When a 2Ga+1Al-backed N dangling-bond trap near Si₃N₄ on polar-face Al₀.₂₅Ga₀.₇₅N (0.8 Å into the Al0.25Ga0.75N from interface 2, the N face, (000-1), of Al0.25Ga0.75N against Si3N4, total charge 0, reaction: N-H + H′2 → N-H′ + HH′) is calculated with RPBE (remark: one path at one site in one model; more than one step, with one saddle converged; not checked against measurements), the saddle-point energy measured from the neutral passivated site and a gas-phase H₂ molecule at infinite separation is 2.01 eV.